Calculated properties

With PBEsol ΔSCF on r2SCAN+rVV10 geometries, we obtain for a Cl atom (bonded to Ti) of intact adsorbed TiCl4 on pristine Ir(111) (at a coverage of 0.98/nm²) (remark: not checked against measurements) a core-level Cl 2p3/2 binding-energy shift (relative to Cl bonded to Ti in gaseous TiCl4, after adding the adsorbate-free surface's work function) of -2.57 eV.

Calculations on free-standing monolayer 2H-WSe2 with HSE06 hybrid DFT (remark: such values missed their lab check) yield a valence band maximum relative to the vacuum level of -5.47 eV.

With r2SCAN meta-GGA, we obtain for the 99 O atoms in amorphous 1:2:1 indium-gallium-zinc oxide (defect-free, melt-quenched sample 1) (remark: not checked against measurements; a learned potential made the glass) a mean initial-state O 1s binding-energy shift (of the 7 bonded to 1 In, 1 Ga and 2 Zn, relative to the mean of all) of 0.30 eV.

Calculations on the Ru/o-Hf₀.₅Zr₀.₅O₂/Ru stack in short circuit ((111)-oriented Pca2_1 film, (0001)-oriented metal) (6 cation planes thick, ordered alloy, at -1% biaxial strain, hcp Ru strained to fit the film, abrupt single-domain model, polarization counted from cubic fluorite) with RPBE on r2SCAN+rVV10 geometries (remark: the same calculation in r2SCAN+rVV10 missed its lab check; includes any change in the interface's bonding) yield a change in the electron barrier on polarization switching (pointing away from the electrode minus toward it) of -0.21 eV.

With r2SCAN+rVV10 with PBEsol's Born charges and ε∞, we obtain for (La, N) co-substituted perovskite SrTiO₃ (1 La on Sr sites and 1 N on O sites per 4 formula units) (stress-free P1 cell, most stable ordering found, pseudocubic frame with a ≤ b ≤ c, single-domain state at 0 K, strain held fixed) (remark: this method missed its lab check; the cell is polar, so this may be a frozen ferroelectric's response; omits the quantum motion that keeps real SrTiO3 non-polar) a permittivity between fields of ±1 MV/cm (along a) of 157, a polarization induced by 1 MV/cm (along a, in the stiffer sense) of 11.27 μC/cm², an energy density stored at 1 MV/cm (along a, in the stiffer sense) of 4.84 J/cm³, a polarization induced by 1 MV/cm (along a, in the softer sense) of 16.41 μC/cm² and an energy density stored at 1 MV/cm (along a, in the softer sense) of 7.02 J/cm³.

Calculations on 2H-MoSe₂ (P63/mmc) substitutionally doped with tantalum to 6.7×10²⁰ cm⁻³ (4.17% of the molybdenum sites) (layered bulk, neutral dopants in a periodic supercell, undoped r2SCAN+rVV10 lattice parameters, without SOC) with LAK on r2SCAN+rVV10 geometries (remark: the same calculation in HSE06 missed its lab check) yield an optical effective mass (undoped host with as many holes in rigid bands) of 0.992 m_e and a unscreened plasma energy (undoped host with as many holes in rigid bands) of 0.967 eV.

Calculations on one Re atom on free-standing monolayer h-BN with a four-atom hole (one N and its three neighbours) whose 6 rim atoms are replaced by O with RPBE on r2SCAN+rVV10 geometries (remark: the same calculation in r2SCAN+rVV10 missed its lab check; a second code binds it more weakly) yield a binding energy (at its deepest site, against the free atom, positive if bound) of -0.16 eV and an energy relative to the free atom (at the transition state for passing through) of 2.16 eV.

With harmonic transition-state theory on rev-vdW-DF2, we obtain for the reaction SiClCH3* → CH3* + SiCl* on Ru(0001) (remark: this method missed its lab check on barriers) a log10 of the forward rate constant in s⁻¹ (200 °C) of 5.4, a log10 of the forward rate constant in s⁻¹ (300 °C) of 6.6, a log10 of the forward rate constant in s⁻¹ (400 °C) of 7.5 and a log10 of the backward rate constant in s⁻¹ (300 °C, per site at unit coverages) of 5.6.

With r2SCAN with HSE06 band edges, we obtain for a Cr interstitial defect (Crᵢ) in m-ZrO₂ (remark: a lower state may be missing) a lowest stable charge of -1 e.

Calculations on NbCl₅ on bare TiO₂ anatase (101) (molecular adsorbate, areal density 0.86 nm⁻²) with r2SCAN+rVV10 (remark: at best metastable, as a reacted form is lower in r2SCAN+rVV10) yield a net Bader charge on the adsorbate of -0.17 e and a vacuum level shift on adsorption of 0.57 eV.

Calculations on chlorine incorporated in place of oxygen in an amorphous Ga-Zn-O network (Ga-to-Zn ratio of 1 to 2) (O site originally coordinated by two Ga at 1.83 and 1.85 Å and one Zn at 1.99 Å) with HSE06 (relaxed in HSE06) (remark: a learned potential made the glass; not checked against measurements; one site in one model; includes a lasting rearrangement of the glass) yield a transition level below conduction band (+1/-1) of -0.68 eV.

With rev-vdW-DF2, we obtain for the band of the Hf-Cl stretch of Cl bonded to Hf (2 modes per cell) at the reacting site after the step O-HfCl3* + H2S → O-HfCl2(SH)* + HCl (earlier: HfCl4 binds at O-H and loses Cl as HCl) on SiO₂(101) (α-cristobalite, 4.9 single silanols/nm²) (A_cell = 1.6 nm²) (remark: the product may have lower forms) a mean length of the stretching bonds of 2.350 Å.

With ωB97M-V//ωB97X-D3(BJ), we obtain for the gas-phase EI fragmentation MoCl₄(NH₂) + e⁻ → [MoCl₃(NH₂)]⁺ + Cl + 2e⁻ (remark: not checked against measurements) a thermochemical threshold energy at 0 K of 10.48 eV.

Calculations on MoOCl4 adsorbed on bare (100) face of TiN (slab cell with a surface area of 1.16 nm²) with transition-state theory on rev-vdW-DF2//r2SCAN+rVV10 (remark: not checked against measurements; the adsorbed molecule has a nearly broken bond) yield a Arrhenius activation energy of molecular desorption (250 °C) of 4.94 eV, a log10 of the rate constant of molecular desorption in s⁻¹ (150 °C) of -40.3, a log10 of the rate constant of molecular desorption in s⁻¹ (250 °C) of -29.1, a log10 of the rate constant of molecular desorption in s⁻¹ (350 °C) of -21.4 and a log10 of the rate constant of molecular desorption in s⁻¹ (450 °C) of -15.9.

With PBE0-D3(BJ)/SMD//B3LYP-D4 with 12 explicit outer waters, we obtain for the aqueous-phase deprotonation reaction [In(H₃SiO₄)(H₂O)₅]²⁺ → [In(H₃SiO₄)(OH)(H₂O)₄]⁺ + H⁺ (ligand, in any protonation state: silicate) (remark: the same calculation in ωB97M-V/SMD missed its lab check; the method's mean absolute error on like measurements is 2.2 log units) a pKa at 25 °C of -0.4.

With HSE06 at r2SCAN's lattice, we obtain for the P-O pair (P_Si–Oᵢ) in 4H-SiC (4H polytype, charge +1, C1 symmetry, local vibrational mode: the highest of 3 found about its light atoms, an asymmetric C-O-Si stretch) (remark: the defect has a further local mode, which wasn't calculated) a harmonic wavenumber of 1324 cm-1.

With r2SCAN on r2SCAN+rVV10 geometries, we obtain for a free-standing (011) film of 8 cation layers cut from polar orthorhombic (Pca21) HfO2 (polar axis c, at +3% biaxial strain, with 1 × (OH⁻ added on the positive face and H⁺ added on the negative face) per 39 Å² cell) (remark: not checked against measurements; rough, as the bare film leaves this phase) an energy change from the bare film (per pair of charges put on the faces, taking up H2O, negative if favorable) of -1.187 eV.

Calculations on MoF₆* dissociation to MoF₅* + F* on NH/Mo(110) with 10.7 NH species/nm² (lateral cell area: 1.12 nm²) with harmonic transition-state theory on r2SCAN+rVV10//rev-vdW-DF2 (remark: the same calculation in rev-vdW-DF2 missed its lab check on clean surfaces' barriers; DFT didn't follow the whole path; may be too fast, as any rise to the separated fragments isn't counted) yield a log10 of the forward rate constant in s⁻¹ (200 °C) of 2.6, a log10 of the forward rate constant in s⁻¹ (300 °C) of 4.0 and a log10 of the forward rate constant in s⁻¹ (400 °C) of 5.0.

With HSE06 hybrid DFT, we obtain for substitutional Cr on the Ta site (CrTa) in orthorhombic Ta₃N₅ (8f Wyckoff site, 6 N neighbours, mean distance 2.09 Å) (remark: this method missed its lab check on levels) a zero phonon line (electron capture at charge -1) of 1.27 eV, a relaxation energy (electron capture at charge -1) of 0.73 eV, a mean phonon energy (electron capture at charge -1) of 73 meV, a lower bound on the Huang Rhys factor (electron capture at charge -1) of 10.0 and a classical barrier to nonradiative capture (electron capture at charge -1) of 0.10 eV.

Calculations on the reaction PH3(g) → PH2* + H* (dissociative adsorption) at the two atoms of one dimer (bare Si and bare Si) on clean silicon (001) 2×1 surface under an equibiaxial in-plane strain of +1.5% (lateral cell area of 2.44 nm²) with rev-vdW-DF2//r2SCAN+rVV10 (remark: r2SCAN+rVV10 missed its lab check on barriers) yield an activation barrier (from the adsorbed state) of 0.65 eV, a transition-state energy (relative to the separated reactants) of -0.49 eV and a reverse barrier of 1.70 eV.

With r2SCAN+rVV10//rev-vdW-DF2, we obtain for NO/RuSi(110), CsCl-type, Ru/Si-terminated surface (lateral cell area: 0.97 nm²) (remark: not checked against measurements; at best metastable in rev-vdW-DF2; a forced packing, past saturation) a mean adsorption energy per adsorbate (negative if bound) (16.5 per nm²) of -0.65 eV.

Calculations on a Ga atom (bonded to 4 O; 2.54 Å from the defect) at interstitial H (charge -1; as a hydroxyl; nearest metals Zn at 2.4 Å, Ga at 2.5 Å, In at 2.6 Å, In at 2.7 Å and Zn at 3.0 Å) in amorphous InGaZnO₄ cooled from the melt at 3 K/ps with r2SCAN meta-GGA (remark: not checked against measurements; a learned potential made the glass; it may ionize in a larger cell; metals trap two of the electrons, and in HSE06 such forms are almost never as stable as charge +1; includes a lasting rearrangement of the glass; without the cell's charged background, about 0.2 eV higher per unit of positive charge; with the core hole its sign may differ) yield an initial-state Ga 1s binding-energy shift (relative to its element's mean in the defect-free film) of 0.80 eV and an initial-state Ga 1s binding-energy shift (relative to the same atom without the defect) of 0.39 eV.

Calculations on the Ge-O pair (GeSi–ON) in β-Si₃N₄ (charge +1, on the N site with 3 Si at 1.73 Å, atom: N with 2 Si at 1.73 to 1.74 Å and 1 Ge at 1.79 Å, 1.8 Å from the defect) with r2SCAN ΔSCF (remark: such values missed their lab check) yield a core-level N 1s binding-energy shift (relative to the same site in the perfect crystal) of 0.77 eV, a core-level N 1s binding-energy shift (relative to the mean over N's sites in the perfect crystal) of 0.87 eV, an initial-state part of the N 1s shift (relative to the same site in the perfect crystal) of 0.92 eV and a final-state (screening) part of the N 1s shift (relative to the same site in the perfect crystal) of -0.15 eV.

Calculations on gaseous HfH (name: hafnium monohydride) with CCSD(T)//ωB97X-D3(BJ) (remark: not checked against measurements; includes a large, rough spin-orbit shift) yield a vertical ionization energy of 6.91 eV and an adiabatic ionization energy of 6.86 eV.